Computed values

compound, symmetry, system, functional, surface formation energy [J/m²]
RaAgSF, P4/nmm, "(100) surface, 4.3 Å film", DFT (PBEsol), 0.59